RbSbS2 in P-1 | r²SCAN+rVV10 | spontaneous polarisation: 0.0 μC/cm²